Q: What does r²SCAN+rVV10 with HSE06 band edges give for Co_{Mg} in NiAs-type magnesium telluride (space group P63/mmc, #194)?
A: The unpaired electrons (charge +1) is 0.00, the unpaired electrons (charge 0) is 3 and the unpaired electrons (charge -1) is 2.